Computed values

With r2SCAN+rVV10, we obtain for a single Mg_ad on bare, dimerized Si(100) (buckled, p(2×2)) (before reaction with the surface) (remark: this method missed its lab check; may include a change of the surface itself) a binding energy against the free atom (positive if bound) of 2.23 eV.

With RPBE, we obtain for an individual rhenium atom on otherwise adsorbate-free NiSi(010) (Pnma indexing, smallest lattice constant b) (reactive adsorption included) (remark: the same calculation in r2SCAN+rVV10 missed its lab check; it reacts with the surface, and a lower structure may well be missing; the thin slab distorts; the surface is metastable, as it has a lower form) a binding energy against the free atom (positive if bound) of 6.17 eV.

With r2SCAN+rVV10, we obtain for Fe_1 on clean ZrN(100) (before reaction with the surface) (remark: this method missed its lab check) a binding energy against the free atom (positive if bound) of 3.12 eV.

With HSE06+D3(BJ)//r2SCAN+rVV10, we obtain for a single Ni adatom on hydroxylated monoclinic HfO2(-111), with 2.3 terminal OH and 2.3 bridging OH per nm² (before reaction with the surface) (remark: the same calculation in r2SCAN+rVV10 missed its lab check) a binding energy against the free atom (positive if bound) of 2.01 eV.

Calculations on a single Pd adatom on β-Si3N4(10-10) with 4.5 NH2 and 4.5 NH per nm² (unreacted with the surface) with rev-vdW-DF2 (remark: the same calculation in r2SCAN+rVV10 missed its lab check; may include a change of the surface itself) yield a binding energy against the free atom (positive if bound) of 1.67 eV.

Calculations on a single Re adatom on monolayer MoTe2 (unreacted with the surface) with rev-vdW-DF2 (remark: the same calculation in r2SCAN+rVV10 missed its lab check; an atom lies within the surface) yield a binding energy against the free atom (positive if bound) of 4.76 eV.

With HSE06+D3(BJ)//r2SCAN+rVV10, we obtain for a single adatom of Pd on a one-layer-thick MoSe2 sheet (before reaction with the surface) (remark: the same calculation in r2SCAN+rVV10 missed its lab check) a binding energy against the free atom (positive if bound) of 2.21 eV.

Calculations on a single Ru adatom on fluorinated α-Al2O3(0001), with 15.3 bridging F per nm² (before reaction with the surface) with HSE06+D3(BJ)//r2SCAN+rVV10 (remark: the same calculation in r2SCAN+rVV10 missed its lab check) yield a binding energy against the free atom (positive if bound) of 0.31 eV.

Calculations on a single Pt adatom on Mo(110), with half a layer of O in threefold hollows (2×1) (including any reaction with the surface) with r2SCAN+rVV10 (remark: this method missed its lab check; may include a change of the surface itself; it reacts with the surface, and a lower structure may well be missing) yield a binding energy against the free atom (positive if bound) of 5.68 eV.

With r2SCAN+rVV10, we obtain for Mn_1 on clean TaC(100) (before reaction with the surface) (remark: this method missed its lab check) a binding energy against the free atom (positive if bound) of 2.19 eV.

With rev-vdW-DF2, we obtain for a single adatom of Re on a one-layer-thick MoS2 sheet (before reaction with the surface) (remark: the same calculation in r2SCAN+rVV10 missed its lab check; the intact adatom is only metastable) a binding energy against the free atom (positive if bound) of 1.86 eV.

Calculations on a single Pt adatom on bare C54-TiSi2(001) (including any reaction with the surface) with r2SCAN+rVV10 (remark: this method missed its lab check; it reacts with the surface, and a lower structure may well be missing; the thin slab distorts; the surface is metastable, as it has a lower form) yield a binding energy against the free atom (positive if bound) of 6.87 eV.

Calculations on Bi_1 on clean MgO(100) (before reaction with the surface) with r2SCAN+rVV10 (remark: this method missed its lab check) yield a binding energy against the free atom (positive if bound) of 0.41 eV.

With r2SCAN+rVV10, we obtain for a single Mg adatom on monolayer h-BN (unreacted with the surface) (remark: this method missed its lab check) a binding energy against the free atom (positive if bound) of 0.14 eV.

With HSE06+D3(BJ)//r2SCAN+rVV10, we obtain for a single Ru adatom on α-SiO2(101) (cristobalite) with 4.9 Cl nm⁻² (before reaction with the surface) (remark: the same calculation in r2SCAN+rVV10 missed its lab check; may include a change of the surface itself; rests on an intact structure that is metastable against reacting with the surface) a binding energy against the free atom (positive if bound) of 0.78 eV.

With r2SCAN+rVV10, we obtain for a single Ti adatom on Pt(111) (unreacted with the surface) (remark: this method missed its lab check; the program warned about an electronic state) a binding energy against the free atom (positive if bound) of 6.65 eV.